DFT results

At the HSE06 level, CsScO2 in P63/mmc shows a bulk modulus of 101 GPa.
According to PET-MAD-S 1.6 (machine-learned potential), GaCdSbTe in R3m has a bulk modulus of 41 GPa.
At the MACE-MPA-0 (machine-learned potential) level, Al2BPAs2 in P3m1 shows a bulk modulus of 85 GPa.
According to SevenNet-0+D3(BJ) (machine-learned potential), Bi2Sb2SSeTe4 in Cm has a bulk modulus of 40 GPa.
At the GFN1-xTB (tight binding) level, Pb3ZnSe2Te2 in R-3m shows a bulk modulus of 74 GPa.
At the PET-OMAD-S (machine-learned potential) level, the calcium palladium antimonide CaPd2Sb in R-3m shows a bulk modulus of 58 GPa.
According to PBEsol, the iron bismuth oxide Fe2Bi2O7 in C2/m has a bulk modulus of 43 GPa.
According to PET-OMat-S (machine-learned potential), NbCoIrSi2 in I-4m2 has a bulk modulus of 203 GPa.
At the PBEsol level, intermetallic Ta3W2Mo in Cmmm shows a bulk modulus of 257 GPa.
At the HSE06 level, Gd3Te2Se in P-3m1 (remark: not the ground state) shows a bulk modulus of 67 GPa.
According to HISS, intermetallic Mo3Ni in Pm-3n has a bulk modulus of 291 GPa.
At the EAM (force field) level, intermetallic Ta5Mo in P4/mmm shows a bulk modulus of 200 GPa.
At the PBEsol level, FeInB2O6 in R-3 (remark: not the ground state) shows a bulk modulus of 174 GPa.
At the PBEsol level, Al2BP2As in P3m1 shows a bulk modulus of 95 GPa.
According to PET-MAD-S 1.6 (machine-learned potential), SrInO6I in P312 has a bulk modulus of 86 GPa.
At the PBEsol level, the zirconium tantalum niobium nitride ZrTaNb2N4 in Pmm2 shows a bulk modulus of 325 GPa.
At the PET-OMat-S (machine-learned potential) level, PbMnF6 in R-3m shows a bulk modulus of 55 GPa.
According to PET-OMat-S (machine-learned potential), Sn2Si3Ge3 in Cm has a bulk modulus of 58 GPa.
At the PET-OMat-S (machine-learned potential) level, intermetallic Ta10AgAu in C2/m shows a bulk modulus of 188 GPa.
At the PBEsol level, La4O4TeS in Cmmm shows a bulk modulus of 76 GPa.
At the rVV10 level, P8SeS3 in Cm shows a bulk modulus of 29 GPa.
According to PET-OMat-S+D3(BJ) (machine-learned potential), HfGe2Si3N8 in R-3m has a bulk modulus of 235 GPa.
At the PET-MAD-S 1.6 (machine-learned potential) level, Mg6Pd2Zn in P-3m1 shows a bulk modulus of 61 GPa.
At the PET-OMAD-S (machine-learned potential) level, Hg4SSe3 in P-4m2 shows a bulk modulus of 52 GPa.